Computed values

- MgHg2Zn2Se5 [I-4m2]: DFT-HSE06 calculated smallest valence-to-conduction band gap at the same k-point 1.330 eV
- double perovskite NaBa2O6I, (110) facet, 8.8-Å-thick slab: DFT-r2SCAN electron affinity (EA) 3.04 eV
- BiSb3Se4Te2 [Cm]: PET-MAD-S 1.6+D3(BJ) (machine-learned potential) (remark: without LO-TO splitting) ω_max(Γ) 201 cm-1
- PdSe, (11-20) film, about 11 Å thick, with S for the outermost Se: DFT-PBEsol avg. NN distance rNN 2.446 angstrom, vertical distance between the top and bottom atoms 8.791 angstrom, nearest-neighbor distance between a substituted site and the rest of the film 2.393 angstrom
- Ca3Ni6Cu2Al [C2/m]: BEEF-vdW DOS near EF (about ±0.4 eV) 0.630 states/eV per atom
- CsPd2F5 [C2/m], neutral He interstitial (He_i), 32-atom simulation cell: N12 (remark: doubtful: the cells may differ in a second way, such as a distortion that only some of them made, so their differences needn't come from the stated change) DOS near EF (about ±0.4 eV) 0.415 states/eV per atom
- Li2HCl [R-3m], (11-20) facet, 15.0-Å-thick slab: DFT-PBEsol γ_surf 0.32 J m⁻²
- CoCuC8N12 [Cmmm]: rev-vdW-DF2 (remark: not the ground state; doubtful: the cell and its end members may not have kept one structure) ΔE_mix vs. P42/mnm CuC4N6 and P42/mnm CoC4N6 0.341 meV/atom